## Ni2Al3 in P-3m1, freestanding 0.84-nm-diameter nanowire oriented along the [0001] direction, 20 atoms per unit cell, composition Al12Ni8, T = 300 K, transport along the wire axis
RPBE on rescaled r2SCAN geometries results
remark: not checked against measurements
ballistic conductance (Fermi level shifted by -0.2 eV): 4.87 G₀
ballistic conductance (Fermi level shifted by -0.1 eV): 5.81 G₀
ballistic conductance (Fermi level shifted by +0.1 eV): 5.89 G₀
ballistic conductance (Fermi level shifted by +0.2 eV): 5.45 G₀

## nickel in Fm-3m, freestanding 0.61-nm-diameter nanowire oriented along the [110] direction, 7 atoms/cell, 300 K, I ∥ wire axis
r2SCAN on rescaled PBEsol geometries results
remark: not checked against measurements
ballistic conductance: 6.62 G₀
ballistic conductance per cross-sectional area: 1.71 ×10¹⁵ S/m²
ratio to the bulk's ballistic conductance per area: 1.01
ratio to the bulk's conductivity (at the same constant relaxation time): 1.16
share of the ballistic conductance in the majority spin channel: 38 %

## rhenium in P63/mmc, freestanding 1-nm-diameter nanowire oriented along the [0001] direction, 24 atoms/cell, 300 K, I ∥ wire axis
RPBE on rescaled r2SCAN geometries results
remark: not checked against measurements
ballistic conductance: 9.60 G₀
ballistic conductance per cross-sectional area: 0.925 ×10¹⁵ S/m²
ratio to the bulk's ballistic conductance per area: 0.620
ratio to the bulk's conductivity (at the same constant relaxation time): 0.405

## titanium trialuminide in I4/mmm, freestanding 0.47-nm-diameter nanowire oriented along the [110] direction, D0₂₂ structure, 6 atoms per repeat, Al4Ti2, 300 K, current along the wire axis
RPBE on rescaled r2SCAN geometries results
remark: not checked against measurements; partly reconstructed from the ideal cut
ballistic conductance (Fermi level shifted by -0.2 eV): 1.17 G₀
ballistic conductance (Fermi level shifted by -0.1 eV): 0.488 G₀
ballistic conductance (Fermi level shifted by +0.1 eV): 0.827 G₀
ballistic conductance (Fermi level shifted by +0.2 eV): 2.28 G₀

## ditantalum silicide in I4/mcm, freestanding 0.83-nm-diameter nanowire oriented along the [100] direction, 21 atoms per unit cell, composition Ta14Si7, T = 300 K, transport along the wire axis
PBEsol on rescaled r2SCAN geometries results
remark: not checked against measurements; functionals differ widely on its moments
ballistic conductance: 1.97 G₀
ballistic conductance per cross-sectional area: 0.282 ×10¹⁵ S/m²
ratio to the bulk's ballistic conductance per area: 0.714
ratio to the bulk's conductivity (at the same constant relaxation time): 0.492

## columbium in Im-3m, freestanding 0.46-nm-diameter nanowire oriented along the [100] direction, 3 atoms/cell, 300 K, I ∥ wire axis
r2SCAN results
remark: not checked against measurements; magnetic here, unlike the bulk, perhaps spuriously; functionals differ widely on its moments; another spin state competes
ballistic conductance (Fermi level shifted by -0.2 eV): 3.74 G₀
ballistic conductance (Fermi level shifted by -0.1 eV): 2.80 G₀
ballistic conductance (Fermi level shifted by +0.1 eV): 2.06 G₀
ballistic conductance (Fermi level shifted by +0.2 eV): 2.26 G₀

## PdSi in Pnma, free-standing 0.47 nm diameter [010] nanowire, 4 atoms per repeat, as Pd2Si2, 300 K, current along the wire
RPBE on rescaled r2SCAN geometries results
remark: not checked against measurements
ballistic conductance (Fermi level shifted by -0.2 eV): 1.99 G₀
ballistic conductance (Fermi level shifted by -0.1 eV): 1.87 G₀
ballistic conductance (Fermi level shifted by +0.1 eV): 2.27 G₀
ballistic conductance (Fermi level shifted by +0.2 eV): 2.98 G₀

## Ru2Al3 in I4/mmm, freestanding 0.44-nm-diameter nanowire oriented along the [110] direction, 5 atoms per unit cell, composition Al3Ru2, T = 300 K, transport along the wire axis
r2SCAN results
remark: not checked against measurements; magnetic here, unlike the bulk, perhaps spuriously; functionals differ widely on its moments; its moments gain little, and may vanish with more k-points
ballistic conductance (Fermi level shifted by -0.2 eV): 0.993 G₀
ballistic conductance (Fermi level shifted by -0.1 eV): 0.549 G₀
ballistic conductance (Fermi level shifted by +0.1 eV): 1.49 G₀
ballistic conductance (Fermi level shifted by +0.2 eV): 1.71 G₀

## Os2Al3 in I4/mmm, freestanding 0.63-nm-diameter nanowire oriented along the [110] direction, 10 atoms per unit cell, composition Al6Os4, T = 300 K, transport along the wire axis
r2SCAN results
remark: not checked against measurements; magnetic here, unlike the bulk, perhaps spuriously; functionals differ widely on its moments; another spin state competes
ballistic conductance: 2.98 G₀
ballistic conductance per cross-sectional area: 0.741 ×10¹⁵ S/m²
ratio to the bulk's ballistic conductance per area: 1.33
ratio to the bulk's conductivity (at the same constant relaxation time): 1.20
share of the ballistic conductance in the majority spin channel: 49 %

## platinum dialuminide in Fm-3m, freestanding 0.46-nm-diameter nanowire oriented along the [110] direction, 4 atoms per unit cell, composition Al3Pt, T = 300 K, transport along the wire axis
RPBE on rescaled r2SCAN geometries results
remark: not checked against measurements
ballistic conductance: 3.97 G₀
ballistic conductance per cross-sectional area: 1.83 ×10¹⁵ S/m²
ratio to the bulk's ballistic conductance per area: 2.11
ratio to the bulk's conductivity (at the same constant relaxation time): 1.52

## iridium monosilicide in Pnma, freestanding 0.81-nm-diameter nanowire oriented along the [100] direction, 20 atoms per unit cell, composition Ir10Si10, T = 300 K, transport along the wire axis
r2SCAN results
remark: not checked against measurements; partly reconstructed from the ideal cut
ballistic conductance (Fermi level shifted by -0.2 eV): 1.26 G₀
ballistic conductance (Fermi level shifted by -0.1 eV): 1.53 G₀
ballistic conductance (Fermi level shifted by +0.1 eV): 1.31 G₀
ballistic conductance (Fermi level shifted by +0.2 eV): 1.04 G₀